First-principles data

β-Si3N4 (P63/m), interstitial O, net spin 1 μB at charge +1 and 0 μB at charge 0, in a metastable form at charge 0; DD-r²SCAN + one-dimensional multiphonon theory with HSE06 coupling (remark: from an extrapolated curve; such values missed their lab check badly, and real capture can be far faster); σp (direct multiphonon, 300 K, q = 0): 7.1e-15 cm²
beta-Ga2O3, Mn_Ga defect, Ga site surrounded by 6 O atoms averaging 2.00 Å away, m_tot(q = +1) = 3 μB, m_tot(q = 0) = 4 μB; r²SCAN + one-dimensional multiphonon theory with HSE06 coupling (remark: the host also self-traps holes; such values missed their lab check badly, and real capture can be far faster); σp (direct multiphonon, 300 K, q = 0): 8.9e-17 cm²
InGaZnO4 (P2/m), Si on Ga's site next to a vacancy of O, with its cations ordered, on the O site with 2 Ga + 2 Zn neighbours at a mean 1.99 Å, net spin 1 μB at charge +2 and 0 μB at charge +1, in a metastable form at charge +2; HSE06 + one-dimensional multiphonon theory (remark: one charge is never the lowest (negative U); the pair isn't bound at some charges; from an extrapolated curve; near or past the s-wave limit, so it only shows fast capture; such values missed their lab check badly, and real capture can be far faster); direct multiphonon electron capture cross-section at 300 K, charge state +2: 5e-12 cm²; direct multiphonon electron capture cross-section at 150 K, charge state +2: 9.6e-12 cm²; direct multiphonon electron capture cross-section at 450 K, charge state +2: 3.2e-12 cm²; Cn (300 K, direct multiphonon capture, defect charge q = +2 before capture): 0.00012 cm³/s; activation energy of the electron capture cross-section near 300 K, charge state +2: -0.03 eV
monoclinic HfO2, Ba_Hf defect, net spin moment: 1 μB for charge +1, 0 μB for charge 0; HISS + one-dimensional multiphonon theory with HSE06 coupling (remark: the host also self-traps holes; near or past the s-wave limit, so it only shows fast capture; such values missed their lab check badly, and real capture can be far faster); σp (direct multiphonon, 300 K, q = 0): 6.3e-14 cm²
4H-SiC, Ag_Si defect, hexagonal Si site, spin moment 1 μB in charge state -2 and 0 μB in charge state -3, metastable in charge state -3; DD-r²SCAN + one-dimensional multiphonon theory with HSE06 coupling (remark: such values missed their lab check badly, and real capture can be far faster); direct multiphonon electron capture cross-section at 300 K, charge state -2: 9.4e-21 cm²
zinc-blende ZnS (F-43m, cubic), Sn_Zn defect, net spin moment: 0 μB for charge +2, 1 μB for charge +1; HISS + one-dimensional multiphonon theory with HSE06 coupling (remark: from an extrapolated curve; other routes probably dominate; such values missed their lab check badly, and real capture can be far faster); direct multiphonon electron capture cross-section at 300 K, charge state +2: 3.2e-17 cm²
wurtzite GaN (P63mc, hexagonal), Ge_Ga–H_i center, total magnetic moment 1 μB for q = +1 and 0 μB for q = 0, metastable configuration at q = +1; DD-r²SCAN + one-dimensional multiphonon theory with HSE06 coupling (remark: one charge is never the lowest (negative U); the pair isn't bound at some charges; such values missed their lab check badly, and real capture can be far faster); direct multiphonon electron capture cross-section at 300 K, charge state +1: 8.3e-15 cm²; σp (direct multiphonon, 300 K, q = 0): 1.7e-17 cm²
diamond-cubic Ge (Fd-3m, cubic), Bi_Ge–Vac_Ge center, net spin moment: 1 μB for charge -2, 0 μB for charge -3; HISS + one-dimensional multiphonon theory with HSE06 coupling (remark: other routes probably dominate; such values missed their lab check badly, and real capture can be far faster); direct multiphonon electron capture cross-section at 300 K, charge state -2: 5e-18 cm²
corundum (Al2O3), Os_Al defect, total magnetic moment 1 μB for q = -4 and 2 μB for q = -5, metastable configuration at q = -4; HISS + one-dimensional multiphonon theory with HSE06 coupling (remark: one charge is never the lowest (negative U); the same atoms are lower as another defect; an unsure charge correction; the repulsion is overstated; such values missed their lab check badly, and real capture can be far faster); direct multiphonon electron capture cross-section at 300 K, charge state -4: 3.7e-22 cm²
c-Si, B_Si–In_Si center, net spin moment: 1 μB for charge -1, 0 μB for charge -2; r²SCAN + one-dimensional multiphonon theory with HSE06 coupling (remark: the pair isn't bound at some charges; other routes probably dominate; such values missed their lab check badly, and real capture can be far faster); direct multiphonon electron capture cross-section at 300 K, charge state -1: 3.5e-18 cm²
bixbyite In2O3 (Ia-3, cubic), Ni_In defect, In site surrounded by 6 O atoms averaging 2.18 Å away, m_tot(q = +1) = 0 μB, m_tot(q = 0) = 1 μB; HSE06 + one-dimensional multiphonon theory (remark: a lower electronic state was found; the host also self-traps holes; other routes probably dominate; such values missed their lab check badly, and real capture can be far faster); σp (direct multiphonon, 300 K, q = 0): 3e-16 cm²; σp (direct multiphonon, 150 K, q = 0): 4.9e-16 cm²; σp (direct multiphonon, 450 K, q = 0): 2.1e-16 cm²; Cp (300 K, direct multiphonon capture, defect charge q = 0 before capture): 1.6e-09 cm³/s; thermal activation energy of σp near 300 K, hole capture by the defect in charge state 0: -0.02 eV
zinc-blende Si0.5Ge0.5, Y_Si defect, ordered alloy, total magnetic moment 0 μB for q = +1 and 1 μB for q = 0; HISS + one-dimensional multiphonon theory with HSE06 coupling (remark: one vibration describes it poorly; such values missed their lab check badly, and real capture can be far faster); σp (direct multiphonon, 300 K, q = 0): 7.8e-16 cm²
A-type La2O3, Zr_La defect, total magnetic moment 0 μB for q = +1 and 1 μB for q = 0, metastable configuration at q = +1; DD-r²SCAN + one-dimensional multiphonon theory with HSE06 coupling (remark: from an extrapolated curve; near or past the s-wave limit, so it only shows fast capture; such values missed their lab check badly, and real capture can be far faster); direct multiphonon electron capture cross-section at 300 K, charge state +1: 1.6e-13 cm²
monoclinic ZrO2, S_O defect, at the O site with 3 Zr neighbors (average distance 2.09 Å), spin moment 1 μB in the +3 charge state and 0 μB in the +2 charge state, with the +2 charge state in a metastable structure; HISS + one-dimensional multiphonon theory with HSE06 coupling (remark: it has rearranged away from the named sites; one charge is never the lowest (negative U); the host also self-traps holes; the repulsion is overstated; such values missed their lab check badly, and real capture can be far faster); σp (direct multiphonon, 300 K, q = +2): 8.8e-20 cm²
α-quartz SiO2, Vac_Si defect, total magnetic moment 0 μB for q = 0 and 1 μB for q = -1, metastable configuration at q = 0; HISS + one-dimensional multiphonon theory with HSE06 coupling (remark: may be a broken-symmetry spin state; one charge is never the lowest (negative U); one vibration describes it poorly; the carrier changes its orbital on the way; from an extrapolated curve; other routes probably dominate; such values missed their lab check badly, and real capture can be far faster); σp (direct multiphonon, 300 K, q = -1): 1.1e-19 cm²